First-principles data

PBEsol at r2SCAN's lattice predicts that the Si_Y–V_O center in cubic Y₂O₃ (charge -3, C1 symmetry, local vibrational mode: the only one, mainly a stretch of O-Si) (remark: its lab check passed, but had no case like this) has a mode frequency (harmonic) of 693 cm-1.
HSE06 ΔSCF on r2SCAN+rVV10 geometries gives an Al atom (bonded to 3 C, and to Ge of the surface) of intact adsorbed AlEt3 on clean Ge(100)-p(2×2) with buckled dimers (adsorbate coverage of 0.78 per nm²) (remark: its lab check passed, but had no case like this; its calibration, in a metal, may not carry over; at best metastable, as a reacted form is lower) a binding energy Eb of the aluminum 2p3/2 level with respect to the vacuum level of the surface without adsorbates (calibrated to one measured line) of 76.23 eV.
optB88-vdW//rev-vdW-DF2 gives Al-terminated NiAl(100) with an adlayer of N(CH₃)₂ (supercell area of 1.0 nm²) (remark: not checked against measurements; a forced packing, past saturation) an E_f/adsorbate (mean) at 7.0 per nm², gas references CH₄, NH₃ and H₂ of 1.68 eV.
r²SCAN predicts that interstitial H in amorphous In-Mg oxide (In:Mg = 5:1) (145-atom sample no. 3, Fermi level at the conduction band minimum, against ½H2) (remark: a learned potential made the glass; not checked against measurements) has a ΔEf of the most stable configuration among the sites, q = +1 of -1.46 eV and a defect formation energy at the lowest-energy site (q = -1, only the hydride counted for q = -1) of 1.47 eV.
HSE06 ΔSCF gives a Ga atom (bonded to 4 O at 1.85 to 1.92 Å; 4.8 Å from the defect's centre; 1.2 Å into the amorphous In3GaZn2O8 from the interface) at an O vacancy with added H (charge +3; 1.2 Å into the amorphous In3GaZn2O8 from the interface) in a stack of amorphous Al₂O₃/amorphous In₃GaZn₂O₈ heterostructure (remark: atoms' shifts narrowly missed their lab check; one small model of the interface; includes a wider rearrangement of the stack; atoms move off their sites; the passivant doesn't stay bonded at the defect) a Ga 2p core-level shift with respect to the mean binding energy in the interior of a-In₃GaZn₂O₈ without the defect of 0.68 eV.
ωB97M-V//ωB97X-D3(BJ) predicts that the reactant complex of the gas-phase abstraction Cu(Me-amd) + O → Cu(CH3NC(CH3)NCH2) + OH (triplet; Me-amd: N,N'-dimethylacetamidinate) (remark: not checked against measurements) has an enthalpy change from the free reactants at 298 K of -248.4 kJ/mol.
ωB97M-V/SMD//B3LYP-D4 predicts that HF attack on a Si(OH)₂F-OSi(OH)₃ cluster representing SiO₂ with Si–O bond rupture in aqueous medium (explicit solvation by 6 further H2O, 1 mol dm⁻³ etchant, associative mechanism as an alternative to the lowest route found) (remark: this method missed its lab check) has a ΔG‡ at 25 °C (maximum rise in G from the reactants or any prior minimum) of 32.7 kJ/mol.
HSE06 gives the point defect Ni_Si in sinoite (Si₂N₂O) (spin state with total moment 3 μB for defect charge -1 and 2 μB for defect charge -2) (remark: such energies were too low in their lab check) a vertical emission energy for radiative electron capture at charge state -1 of 2.36 eV, an optical ionization energy (vertical) for electron detrapping from charge -2 of 4.10 eV, a classical (Franck-Condon) emission energy for radiative hole capture at charge -2 of 2.49 eV and a vertical valence-band-to-defect transition energy, initial charge -1 of 4.24 eV.
PBEsol on HSE06 geometries gives the point defect Mn_Ga in beta-Ga₂O₃ (charge -1, spin 5/2, on the Ga site with 6 O at a mean 2.00 Å, about Cs symmetry, nucleus: Ga with 4 O at 1.80 to 1.87 Å, 3.27 Å from the atom with the most spin, mean of 2 alike) a ⁶⁹Ga quadrupolar coupling constant CQ of -18.7 MHz and an atomic spin population (Voronoi partitioning) of 0.007 electrons.
r²SCAN predicts that an O atom (bonded to 1 In, 1 Ga and 1 Zn; 3.98 Å from the defect) at an O vacancy with one H 2.3 Å away (charge -1; as H on metal; the missing O was bonded to 1 Ga and 3 Zn; the metals nearest to the vacant site are Ga at 1.5 Å, Zn at 1.7 Å, Zn at 1.7 Å, Zn at 2.6 Å and In at 3.4 Å) in amorphous indium gallium zinc oxide with an atomic ratio of In:Ga:Zn = 1:3:6 (remark: not checked against measurements; a learned potential made the glass; metals trap two of the electrons, and in HSE06 such forms are almost never as stable as charge +1; without the cell's charged background, about 0.2 eV higher per unit of positive charge; with the core hole its sign may differ) has an initial-state O 1s core-level shift (CLS) from the mean O binding energy in the defect-free film of -0.26 eV and an initial-state chemical shift of the O 1s XPS binding energy from the same atom's defect-free value of -0.11 eV.
r²SCAN gives polar orthorhombic (Pca21) Hf0.5Zr0.5O2 with Mg on 3.12% of the cation sites, compensating vacancies on 1.56% of the O sites and uncompensated vacancies on 1.56% of the O sites (stress-free, one quasi-random Zr16Hf15MgO62 cell, single domain, axis 1 the long one and 3 along the polarization as counted from fluorite) (remark: not checked against measurements) a stiffness matrix element C44 of 78 GPa, a stiffness matrix element C55 of 75 GPa and a stiffness matrix element C66 of 116 GPa.
HSE06 on r2SCAN geometries predicts that an In atom (bonded to 5 O and 1 H; to 6 O without the defect; 1.95 Å from the defect) at an O vacancy holding one H (charge +1; as H on metal; the missing O was bonded to 3 In; nearest metals In at 2.1 Å, In at 2.2 Å, In at 2.5 Å, Zn at 3.1 Å and Zn at 3.1 Å) in amorphous In-Zn oxide (In:Zn = 2:1) (remark: such values missed their lab check, which had only other elements; a learned potential made the glass) has a ¹¹⁵In quadrupolar coupling constant C_Q of -265 MHz.
PBEsol on r2SCAN geometries gives the recoil ejection of Br from the surface of hydroxylated monoclinic HfO2(001), with 7.6 bridging OH per nm², then modified (OH replaced by Br: 0.9 per nm²) (outermost Br atom with 1 Br-Hf bond to the surface, recoil along the outward surface normal, 1.06 nm² cell, 0 K) (remark: not checked against measurements) a ΔE for removal of neutral Br to infinity (all atoms frozen) of 5.22 eV.
HSE06 ΔSCF on r2SCAN+rVV10 geometries gives a C atom (bonded to O and 2 C; one of 2 alike) of intact adsorbed acetylacetone (enol) on fluorinated wurtzite ZnO(10-10), with 11.9 F per nm² (coverage 0.75 per nm²) (remark: not checked against measurements; the surface is metastable, as it has a lower form; at best metastable, as a reacted form is lower; a bond of the surface opens; less sure, as electrons probably drifted into a level that the hole pulls down) a ΔEB C 1s vs. gas-phase Hacac C bonded to O and 2 C (C–O 1.25 Å, C–C 1.43–1.50 Å) of 1.23 eV.
rev-vdW-DF2 predicts that Ir(CH₂CHCH₂)₃ on Ir(111) with 5.0 preadsorbed O atoms per nm² (supercell area of 1.61 nm²) (remark: this method missed its lab check on clean surfaces) has an adsorption energy E_ads (negative = bound) of -1.39 eV and an adsorption energy penalty vs. the clean surface (positive = weaker binding) of -0.03 eV.
rev-vdW-DF2 on r2SCAN+rVV10 geometries gives the reaction Ge-Ge + H2O → Ge-OH + H-Ge of one molecule with one Ge-Ge bond in GeSe glass (one typical site, d(Ge–Ge) = 2.5 Å, attacked Ge bound to 2 Se + 2 Ge, leaving Ge to 2 Se + 2 Ge, ∠(attacked–leaving–neighbor) = 92°, 99°, 144°) (remark: not checked against measurements; a learned potential made the glass) a reactant complex energy with respect to the isolated molecule and the empty glass of -0.51 eV.